First-principles data

formula; space group; expt.; method; K_0 [GPa]
cubic diamond (carbon); -; bulk modulus = 443 GPa (diamond, polycrystal, CVD diamond); LDA; 466
Fe4CoNi3; Cmmm, orthorhombic; -; PBEsol; 199
ordered Si0.375Ge0.625; P-43m, cubic; -; PET-OMat-S (machine-learned potential); 69
Mg2SnS3; Immm, orthorhombic; -; SevenNet-l3i5 (machine-learned potential); 59
GeC3Si12; R3, rhombohedral; -; GFN1-xTB (tight binding); 112
Hf2Se3S; P-3m1; -; SevenNet-l3i5+D3(BJ) (machine-learned potential); 38
CoNiAl2; Pmma, orthorhombic; -; MEAM (force field); 161
Al6As5P; P31m, trigonal; -; GFN1-xTB (tight binding); 68